First-principles data

Crystal & System & Theory & Remark & Result \\
\hline
reaction Ir(Me-amd)* → Ir* + Me-amd* on Si-terminated IrSi(011) (axes b < a < c) & Me-amd: N,N'-dimethylacetamidinate & harmonic transition-state theory on optB88-vdW//rev-vdW-DF2 & the same calculation in rev-vdW-DF2 missed its lab check on barriers & log10 of the forward rate constant in s⁻¹ (200 °C) 3.9; log10 of the forward rate constant in s⁻¹ (300 °C) 5.4; log10 of the forward rate constant in s⁻¹ (400 °C) 6.4; log10 of the backward rate constant in s⁻¹ (300 °C, per site at unit coverages) 8.0 \\
reaction SiBr3* → SiBr2* + Br* on Si-terminated ZrSi2(021) (axes c < a < b) & - & harmonic transition-state theory on RPBE//rev-vdW-DF2 & no saddle was found on the path & log10 of the forward rate constant in s⁻¹ (200 °C) 9.4; log10 of the forward rate constant in s⁻¹ (300 °C) 10.1; log10 of the forward rate constant in s⁻¹ (400 °C) 10.7; log10 of the backward rate constant in s⁻¹ (300 °C, per site at unit coverages) 3.1 \\
elementary step *AlH(acac) → *AlH + *acac on the Al/Rh termination of RhAl(110) & acac: acetylacetonate & harmonic transition-state theory on rev-vdW-DF2 & this method missed its lab check on barriers; the saddle has no imaginary mode on a rigid slab; DFT didn't follow the whole path & log10 of the forward rate constant in s⁻¹ (200 °C) -9.0; log10 of the forward rate constant in s⁻¹ (300 °C) -5.5; log10 of the forward rate constant in s⁻¹ (400 °C) -3.0; log10 of the backward rate constant in s⁻¹ (300 °C, per site at unit coverages) 8.1 \\
the reaction SiCl2F* → SiClF* + Cl* on Ru/Si-terminated CsCl-type RuSi(110) & - & harmonic transition-state theory on rev-vdW-DF2 & this method missed its lab check on barriers; the saddle is mainly another motion than the bond's breaking & log10 of the forward rate constant in s⁻¹ (200 °C) 4.1; log10 of the forward rate constant in s⁻¹ (300 °C) 5.7; log10 of the forward rate constant in s⁻¹ (400 °C) 6.8; log10 of the backward rate constant in s⁻¹ (300 °C, per site at unit coverages) 8.7 \\
step in which adsorbed MoF$_{2}$ and adsorbed H react to give adsorbed MoF and adsorbed HF on Mo(321) & - & harmonic transition-state theory on r2SCAN+rVV10//rev-vdW-DF2 & the same calculation in rev-vdW-DF2 missed its lab check on barriers; the path may rise further; only an estimate, as no saddle converged & log10 of the forward rate constant in s⁻¹ (200 °C, per site at unit coverages) -10.4; log10 of the forward rate constant in s⁻¹ (300 °C, per site at unit coverages) -6.4; log10 of the forward rate constant in s⁻¹ (400 °C, per site at unit coverages) -3.6; log10 of the backward rate constant in s⁻¹ (300 °C, per site at unit coverages) 7.5 \\
splitting of chemisorbed CHC into adsorbed C2 and a hydrogen adatom on Al-terminated Al$_{3}$Ta(110) & - & harmonic transition-state theory on optB88-vdW//rev-vdW-DF2 & the same calculation in rev-vdW-DF2 missed its lab check on barriers & log10 of the forward rate constant in s⁻¹ (200 °C) 4.7; log10 of the forward rate constant in s⁻¹ (300 °C) 6.2; log10 of the forward rate constant in s⁻¹ (400 °C) 7.3; log10 of the backward rate constant in s⁻¹ (300 °C, per site at unit coverages) 11.3 \\
bond cleavage in Ta(NH$_{2}$)F* yielding Ta(NH)F* + H* on ε-TaN(10-11) terminated by N atoms & - & harmonic transition-state theory on r2SCAN+rVV10//rev-vdW-DF2 & the same calculation in rev-vdW-DF2 missed its lab check on barriers & log10 of the forward rate constant in s⁻¹ (200 °C) 5.5; log10 of the forward rate constant in s⁻¹ (300 °C) 6.8; log10 of the forward rate constant in s⁻¹ (400 °C) 7.8; log10 of the backward rate constant in s⁻¹ (300 °C, per site at unit coverages) -2.7 \\
dissociation of adsorbed Zn(C$_{2}$H$_{5}$)$_{2}$F into adsorbed Zn(C$_{2}$H$_{5}$)$_{2}$ and F on Ru(0001) & - & harmonic transition-state theory on RPBE//rev-vdW-DF2 & only an estimate, as no saddle converged; a reactant or product has no intact minimum; further bonds break past the saddle & log10 of the forward rate constant in s⁻¹ (200 °C) 13.0; log10 of the forward rate constant in s⁻¹ (300 °C) 13.1; log10 of the forward rate constant in s⁻¹ (400 °C) 13.1 \\
dissociation of adsorbed CH$_{3}$CH(CH$_{3}$)O into adsorbed CH$_{3}$C(CH$_{3}$)O and H on Cu(111) & - & harmonic transition-state theory on rev-vdW-DF2 & this method missed its lab check on barriers & log10 of the forward rate constant in s⁻¹ (200 °C) 3.2; log10 of the forward rate constant in s⁻¹ (300 °C) 5.1; log10 of the forward rate constant in s⁻¹ (400 °C) 6.3; log10 of the backward rate constant in s⁻¹ (300 °C, per site at unit coverages) 7.1 \\
reaction Ir(MeCp)* + O* → Ir* + cyclo[C(CH3)(O)CHCHCHCH]* on Ir(111) & - & harmonic transition-state theory on RPBE//rev-vdW-DF2 & the saddle is only one stage's, and another may be higher; a much lower path may exist; DFT didn't follow the whole path & log10 of the forward rate constant in s⁻¹ (200 °C, per site at unit coverages) -14.9; log10 of the forward rate constant in s⁻¹ (300 °C, per site at unit coverages) -10.3; log10 of the forward rate constant in s⁻¹ (400 °C, per site at unit coverages) -7.0; log10 of the backward rate constant in s⁻¹ (300 °C, per site at unit coverages) 6.8 \\
the reaction Ti(NH3)Br4* → Ti(NH2)Br4* + H* on N/Ti-terminated TiN(100) & - & harmonic transition-state theory on RPBE//rev-vdW-DF2 & a much lower path may exist & log10 of the forward rate constant in s⁻¹ (200 °C) -4.7; log10 of the forward rate constant in s⁻¹ (300 °C) -1.8; log10 of the forward rate constant in s⁻¹ (400 °C) 0.3; log10 of the backward rate constant in s⁻¹ (300 °C, per site at unit coverages) 4.4 \\
HN(CH$_{3}$)$_{2}$(ads) → N(CH$_{3}$)$_{2}$(ads) + H(ads) on CoSi(100) with mixed Co/Si termination & - & harmonic transition-state theory on rev-vdW-DF2 & this method missed its lab check on barriers & log10 of the forward rate constant in s⁻¹ (200 °C) 2.7; log10 of the forward rate constant in s⁻¹ (300 °C) 4.5; log10 of the forward rate constant in s⁻¹ (400 °C) 5.7; log10 of the backward rate constant in s⁻¹ (300 °C, per site at unit coverages) 4.7; log10 of the reaction probability per collision from the gas (300 °C) -0.6 \\